First-principles data

| Crystal | Case | Method | Remark | Result |
|---|---|---|---|---|
| Si(001)-(2×1):H at an in-plane strain of −3.0% | reaction SiH4(g) + H* → SiH3* + H2(g) (exchange with a surface group; the molecule's Si atom gives one of its own H atoms to the leaving group, and takes the surface's) at a surface Si atom, periodic surface cell, 2.22 nm² | r²SCAN+rVV10 | not checked against measurements | E_a from the adsorbed state 2.35 eV; energy of the transition state above the separated reactants 2.21 eV; barrier for the back reaction of the adsorbed products 2.41 eV; effective energy barrier including the desorption step (largest climb from any state to any later state) 2.35 eV |
| silanol-terminated alpha-cristobalite SiO2 (101) surface, 4.9 OH nm⁻², all single silanols | etch step (*O)SiF3 + HF(g) → *OH + SiF4(g) (HF breaking the last Si-O back bond, with a neighbouring group of the surface as the proton's relay; once the site has reacted with 2 HF), 1.63 nm^2 surface supercell | rev-vdW-DF2//r²SCAN+rVV10 | r2SCAN+rVV10 missed its lab check on barriers | E_a from the adsorbed state 1.76 eV; ΔE_TS (relative to the separated reactants) 1.09 eV; E_TS − E_products(ads) 1.54 eV |
| Cl-covered Si(001)-2×1, with one Ge atom just under the site | reaction H2(g) + Cl* → H* + HCl(g) (exchange with a surface group; the two bonds swap partners) at a surface Si atom, 2.36 nm² cell | r²SCAN+rVV10 | not checked against measurements | E_a from the adsorbed state 2.01 eV; energy of the transition state above the separated reactants 1.98 eV; barrier for the back reaction of the adsorbed products 1.34 eV |